Relaxed structures from a DFT study of the recoil ejection of SiF2 from the surface of initially bare α-quartz SiO2(0001), closed by siloxane bridges, then modified (added HF: 4.9 per nm²)

They can include metastable forms, forms that only their symmetry keeps from distorting, and reference structures, such as a clean host or a free molecule. Many lattices were held, and may come from another functional. Learned potentials proposed many of the starting structures, and made any amorphous part.

A slab (7 F, 21 H, 77 O and 35 Si atoms), relaxed in r2SCAN with the first 56 atoms held:
140
Lattice="12.8783 0 0 -6.4392 11.153 0 0 0 23.6" pbc="T T F"
O 4.898 0.035 2
H 0.004 0.703 2.009
O 0.299 1.628 2
H 8.283 2.296 2.009
O 8.578 3.221 2
H 3.683 3.89 2.009
O 3.978 4.815 2
H -0.916 5.483 2.009
O -0.621 6.408 2
H 7.363 7.076 2.009
O 7.658 8.001 2
H 2.764 8.669 2.009
O 3.058 9.595 2
H -1.836 10.263 2.009
H 6.634 0.006 2.192
H 2.035 1.599 2.192
H 10.314 3.192 2.192
H 5.714 4.786 2.192
H 1.115 6.379 2.192
H -3.484 7.972 2.192
H 4.794 9.565 2.192
O 7.541 0.274 2.441
O 2.942 1.867 2.441
O -1.658 3.46 2.441
O 6.621 5.053 2.441
O 2.022 6.647 2.441
O -2.578 8.24 2.441
O 5.701 9.833 2.441
Si 4.106 0.968 3.098
Si -0.493 2.562 3.098
Si 7.786 4.155 3.098
Si 3.187 5.748 3.098
Si -1.413 7.341 3.098
Si 6.866 8.935 3.098
Si 2.267 10.528 3.098
O 9.677 0.513 3.697
O 5.077 2.107 3.697
O 0.478 3.7 3.697
O 8.757 5.293 3.697
O 4.157 6.887 3.697
O -0.442 8.48 3.697
O -5.042 10.073 3.697
O -0.869 1.538 4.291
O 7.41 3.131 4.291
O 2.81 4.724 4.291
O -1.789 6.317 4.291
O 6.49 7.911 4.291
O 1.891 9.504 4.291
O -2.709 11.097 4.291
Si 10.744 0.739 4.89
Si 6.144 2.333 4.89
Si 1.545 3.926 4.89
Si -3.054 5.519 4.89
Si 5.225 7.113 4.89
Si 0.625 8.706 4.89
Si -3.974 10.299 4.89
O 6.625 0.936 5.535
O 2.018 2.515 5.504
O 10.296 4.111 5.514
O 5.709 5.71 5.515
O 1.104 7.292 5.495
O -3.483 8.889 5.492
O 4.777 10.485 5.513
O 10.07 1.591 6.098
O 5.45 3.188 6.08
O 0.854 4.768 6.087
O 9.134 6.354 6.084
O 4.526 7.955 6.08
O -0.033 9.554 6.098
O -4.674 11.136 6.081
Si 1.727 1.468 6.701
Si 10.037 3.077 6.727
Si 5.414 4.669 6.716
Si 0.802 6.259 6.7
Si -3.799 7.846 6.686
Si 4.486 9.437 6.711
Si -0.082 11.034 6.734
O -0.652 6.515 7.348
O 7.607 8.069 7.294
O 4.895 0.079 7.387
O 0.287 1.714 7.379
O 8.605 3.31 7.44
O 3.973 4.933 7.393
O 3.036 9.672 7.376
O 2.851 1.654 7.843
O 7.475 0.09 7.894
O -1.705 3.301 7.857
O 6.534 4.847 7.871
O 1.907 6.46 7.861
O -2.706 8.04 7.857
O 5.598 9.625 7.867
Si 4.129 0.947 8.512
Si -0.427 2.592 8.534
Si 3.218 5.811 8.525
Si -1.395 7.371 8.501
Si 6.908 8.911 8.481
Si 7.818 4.167 8.561
Si 2.316 10.507 8.556
O -4.953 10.023 9.036
O 5.131 2.089 9.058
O 0.606 3.672 9.14
O 4.183 6.966 9.097
O -0.427 8.515 9.085
O 9.793 0.408 9.201
O 8.772 5.31 9.188
O -1.787 6.403 9.735
O 6.509 7.937 9.705
O 3.693 0.054 9.782
O -0.867 1.667 9.774
O 7.352 3.227 9.801
O 2.819 4.887 9.791
O 1.852 9.557 9.773
Si 6.061 2.431 10.322
Si -2.955 5.474 10.3
Si 5.204 7.23 10.324
Si 0.579 8.745 10.333
Si -4.002 10.322 10.314
Si 10.854 0.731 10.373
Si 1.625 3.969 10.352
F 10.53 4.062 10.661
F 1.085 7.339 10.842
F 5.663 5.791 10.871
O -3.493 8.913 10.909
F 6.554 1.063 10.983
O 2.294 2.622 10.985
O 5.153 10.582 11.009
H 3.229 2.718 11.25
H 6.099 10.72 11.236
H 1.68 0.97 11.389
O -4.89 11.151 11.404
F 10.059 1.46 11.526
O 5.181 3.172 11.46
H 5.257 4.137 11.524
F 0.825 4.696 11.499
H -2.768 8.878 11.543
F 9.331 6.052 11.636
O 4.561 7.995 11.567
H 4.633 8.97 11.554
O -0.167 9.469 11.566
H -0.154 10.435 11.599
